compound & symmetry & case & functional & thermoelectric power (TEP) at 600 K with doping of 1e+18 per cubic centimetre [μV K⁻¹] & thermoelectric power (TEP) at 600 K with doping of 1e+19 per cubic centimetre [μV K⁻¹] & thermoelectric power (TEP) at 600 K with doping of 1e+20 per cubic centimetre [μV K⁻¹] & thermoelectric power (TEP) at 600 K with doping of 1e+21 per cubic centimetre [μV K⁻¹] \\
\hline
ScNbCo2Bi2 & Pmn21 & holes & HSE06 with spin–orbit coupling & 609 & 412 & 225 & 96 \\
SrBiO3 & P21/c & holes & HSE06 with spin–orbit coupling & 704 & 506 & 308 & 120 \\
MoSBr & F4̄3m & electron transport & HSE06 with spin–orbit coupling & -638 & -440 & -246 & -83 \\
γ-YDS & P2₁/c & p-type transport & r2SCAN with spin–orbit coupling & 779 & 581 & 384 & 198 \\